First-principles data

1. gas-phase dissociative ionization e⁻ + GeMe2(OMe)2 → GeMe(OMe)2⁺ + CH3 + 2 e⁻: CCSD(T)//ωB97X-D3(BJ) (remark: not checked against measurements) thermochemical threshold energy at 0 K 10.05 eV
2. aqueous Ge(OH)-OGeOH, before any attack on the bond shown by the dash: ωB97M-V/SMD//B3LYP-D4 Ge-O Wiberg bond order (bond to the leaving group) 0.89, intrinsic atomic orbital charge on the central Ge 0.95 e, intrinsic atomic orbital charge on the leaving O -0.91 e, HOMO energy -9.144 eV, LUMO energy (may be a diffuse state) 0.166 eV
3. Si/Ti-terminated (131) surface of C54-structured TiSi2 containing one Hf-on-Si point defect at a depth of 0.5 Å, indexed with a < b < c, Hf off-site after relaxation: r2SCAN+rVV10 on rescaled rev-vdW-DF2 geometries (remark: the same calculation in rev-vdW-DF2 missed its lab check on pure metals) substitution energy (Hf taken from solid Hf, Si returned to solid Si) 0.01 eV, segregation energy (from the like site 4.6 Å deep, negative if this site is favored) -1.25 eV
4. 4H-SiC(000-1) with a monolayer of H (one on each outermost C atom), etch step (*Si)3CH + HF(g) + H2O(g) → (*Si)3CF + H2(g) + H2O(g) (HF replacing H, with H2O as the proton's relay), computational cell spanning 0.98 nm² in the surface plane: r2SCAN+rVV10 (remark: not checked against measurements; on the hexagonally stacked one of this polytype's two terraces) co-adsorption energy of both molecules before reaction (negative if bound) -0.74 eV, reaction energy (from the separated reactants to the separated products) 1.38 eV
5. SrF2(111), reaction Sr(C2H5)2* → Sr vacancy + Sr(C2H5)2(g) at a top Sr atom (originally bonded to 7 F), simulation cell with a 1.29 nm² cross-section parallel to the surface: rev-vdW-DF2//r2SCAN+rVV10 (remark: not checked against measurements) desorption energy of the etch product 5.35 eV
6. TaN [Fm-3m], freestanding NW (wire axis ∥ [100], D = 0.74 nm), 18 atoms per unit cell, composition Ta9N9, T = 300 K, transport along the wire axis: RPBE on rescaled r2SCAN geometries (remark: not checked against measurements) ballistic conductance 5.99 G₀, ballistic conductance per cross-sectional area 1.05 ×10¹⁵ S/m², ratio to the bulk's ballistic conductance per area 0.722, ratio to the bulk's conductivity (at the same constant relaxation time) 0.579
7. Mg3Pt [P6_3cm], r2SCAN-optimized geometry: r2SCAN with spin–orbit coupling ballistic conductance per area (across the (0001) plane) 0.409 ×10¹⁵ S/m², ballistic conductance per area (across the (10-10) plane) 0.468 ×10¹⁵ S/m², ballistic conductance per area (across the (11-20) plane) 0.476 ×10¹⁵ S/m², ballistic conductance per area (across the (10-11) plane) 0.476 ×10¹⁵ S/m²
8. third transition state for Mo–O bond cleavage in MoO2(OH)-OMoO2OH (MoO3 cluster model) by H3PO4 in water, 2 further explicit waters, etchant at 1 mol/L, a path on which the metal first binds the new group; at this point: Mo-O breaks: ωB97M-V/SMD//B3LYP-D4 intrinsic atomic orbital charge on the central Mo 1.97 e, intrinsic atomic orbital charge on the leaving O -0.79 e
9. HfO2 [Pca21], La on Hf's site next to interstitial H, charge -1, spin 1/2, about C1 symmetry, nucleus: Hf with 7 O at 2.02 to 2.26 Å, 4.28 Å from the atom with the most spin: HSE06 (remark: this charge is never the stable one; the electron may be partly the host's own; the isotropic part lacks core polarization) isotropic ¹⁷⁷Hf hyperfine coupling a 18.6 MHz, axial ¹⁷⁷Hf hyperfine coupling b (A∥ = a + 2b) 1.15 MHz
10. wurtzite GaN, Mn_Ga-Zn_Ga, charge -1, spin 2, about Cs symmetry, nucleus: Ga with 4 N at 1.95 Å, 3.2 Å from the atom with the most spin, mean of 2 alike: r2SCAN on HSE06 geometries quadrupole coupling eQVzz/h of ⁶⁹Ga -2.09 MHz, net spin on the atom (in its Voronoi cell) 0.005 electrons
11. lone Y atom on a substrate-free pristine 1T-PtS2 single layer: HSE06+rVV10 on r2SCAN+rVV10 geometries (remark: the same calculation in r2SCAN+rVV10 missed its lab check; at its deepest site the atom has taken the place of one Pt, which it pushed off) binding energy (at its deepest site, against the free atom, positive if bound) 6.25 eV
12. gaseous LaCl3(OH2), name: aquatrichlorolanthanum: binary-encounter-Bethe (BEB) theory on G0W0 levels//ωB97X-D3(BJ) (remark: not checked against measurements) electron-impact ionization rate coefficient (Maxwellian electrons, kT = 2 eV) 4.8e-16 m³/s, electron-impact ionization rate coefficient (Maxwellian electrons, kT = 3 eV) 4.3e-15 m³/s, electron-impact ionization rate coefficient (Maxwellian electrons, kT = 5 eV) 2.8e-14 m³/s, electron-impact ionization rate coefficient (Maxwellian electrons, kT = 10 eV) 1.4e-13 m³/s
13. ZnS(110) (B3 structure) with a partially dissociated H2S layer (1:1 with surface Zn, one-third present as SH + H), band of the rock of CH3 bonded to Si (mixed with the antisymmetric Si-C stretch of CH3 bonded to Si; the 3rd highest in wavenumber of 3 such; 2 modes per cell) at the reacting site after the step S-H* + SiMe3(NMe2) → S-SiMe3* + HNMe2, cell covering 1.2 square nanometres: PBEsol (remark: not checked against measurements; the product may have lower forms) infrared intensity (per cell, field normal to the surface) 0.0 km/mol
14. reaction Ru(chd)(CO)* → Ru(CO)* + chd* on Al/Ru-terminated RuAl(110), chd: 1,3-cyclohexadiene: harmonic transition-state theory on RPBE//rev-vdW-DF2 (remark: the saddle has no imaginary mode on a rigid slab; close to its periodic image, so may depend on the cell's size; DFT didn't follow the whole path) log10 of the forward rate constant in s⁻¹ (200 °C) -2.9, log10 of the forward rate constant in s⁻¹ (300 °C) -0.3, log10 of the forward rate constant in s⁻¹ (400 °C) 1.5, log10 of the backward rate constant in s⁻¹ (300 °C, per site at unit coverages) 6.8
15. WF6 on GaAs(110) with every top Ga capped by one OH and every top As capped by one H, coverage 0.74 per nm², reacted: WOF6 (with O from the surface, on Ga): r2SCAN+rVV10 (remark: not checked against measurements; the surface is metastable, as it has a lower form; other products may be lower) reactive adsorption energy from the gas (negative if exothermic) -1.54 eV
16. H at an O vacancy site in amorphous In Y oxide with In and Y in the atomic ratio 5:1, mean of the values at the individual sites: HSE06 (relaxed in HSE06) (remark: a learned potential made the glass; not checked against measurements; leaves out levels buried in the valence band, so may be too shallow; some of its traps are shallow in r2SCAN, and may ionise in a larger cell) filled Kohn-Sham defect level relative to the conduction band minimum (charge -1) -0.70 eV
17. an N vacancy near the interface of Al2O3 on Al0.25Ga0.75N(0001), 0.9 Å into the Al0.25Ga0.75N from interface 2, the N face, (000-1), of Al0.25Ga0.75N against Al2O3, total charge +2, reaction: H in the N vacancy → the vacancy + H on a nearby anion: HSE06 (remark: one path at one site in one model; not checked against measurements) forward barrier 1.95 eV
18. cubic In2O3, Ga_In-F_i, 0 charge state, spin-1/2, at the In site with 6 O neighbors at an average distance of 2.18 Å, near-C1 symmetry: HSE06 net spin on all the F atoms 0.05 electrons, net spin on all the Ga atoms -0.01 electrons, net spin on all the In atoms -0.01 electrons, net spin on all the O atoms 0.97 electrons
19. β-Si3N4(0001) with 6.0 NH2/nm² and 6.0 NH/nm², band of the Si-N stretch of NH2 bonded to Si (mixed with the motion of the slab's own bonds; the higher in wavenumber of 2 such; 2 modes per cell) at the reacting site after the step N-HfCl(NH2)2* + NH3 → N-Hf(NH2)3* + HCl (earlier: HfCl4 binds at N-H and loses Cl as HCl, then NH3 replaces the grafted group's Cl with NH2, releasing HCl (twice)), cell covering 1.5 square nanometres: PBEsol (remark: not checked against measurements; the product may have lower forms; less sure, as it couples to atoms that were held) infrared intensity (per cell, field normal to the surface) 71 km/mol
20. O at a subsurface interstitial site of the Ni/Si-terminated NiSi(010) surface, b < a < c setting, least strongly bound O of an adlayer of 10.4 nm⁻² (6/cell), others kept on the surface, lowest-energy site at 2.15 to 4.3 Å depth: rev-vdW-DF2 largest displacement of a host atom (in the cell, from all its O atoms together) 1.20 Å, strain energy of the host lattice (in the cell, from all its O atoms together) 4.71 eV
21. PtCoO2 [R-3m], delafossite structure, in shear on (0001) along [01-10], other stresses relaxed: r2SCAN (remark: this method missed its lab check) ideal shear strength (first peak of the true stress) 33.4 GPa, ratio of the ideal strength to the shear modulus 0.391
22. a-CaMgSi2O6, reaction Ca-O + NH3 → Ca-NH2 + H-O of one molecule with one Ca-O bond, one 2.38 Å bond, chosen for its low-lying saddle point, between the attacked Ca (bonded to 5 O) and the leaving O (bonded to 1 Si and 3 Ca, at 112°, 118° and 136° to the bond): transition-state theory on r2SCAN+rVV10 (remark: not checked against measurements; a learned potential made the glass; other bonds change too; may be several orders of magnitude too high; the search is unsure in glasses with a metal; no tunnelling or back reaction) log10 of the rate constant in s⁻¹ (once the molecule is beside the bond, 25 °C) 0.0, log10 of the rate per bond in s⁻¹ (in equilibrium with the gas at 1 bar, 25 °C) -9.5
23. fluorinated monoclinic ZrO2(-111), with 18.0 F per nm², reaction Zr* + 4 F* + 2 pyridine(g) → Zr vacancy + ZrF4(py)2(g) (py = pyridine) at a top Zr atom (originally bonded to 6 F; already out on the surface, 6.4 Å from its lattice site), in a rebuilt form of the surface, 1.33 nm² cell: r2SCAN+rVV10 (remark: not checked against measurements; the surface has many rebuilt forms, and lower ones may exist; the surface is metastable, as it has a lower form) overall reaction energy per atom removed 0.38 eV
24. tetragonal SrTiO3 [I4/mcm], Re on Ti's site, charge +3: r2SCAN (remark: such values missed their lab check, which had only other elements) initial-state Sr 3d binding-energy shift from the perfect crystal (mean over 8 atoms 3.5 Å from the defect's centre) 0.04 eV, initial-state Ti 2p binding-energy shift from the perfect crystal (one atom 4.0 Å from the defect's centre) -0.01 eV, initial-state Ti 2p binding-energy shift from the perfect crystal (one atom 5.5 Å from the defect's centre) 0.07 eV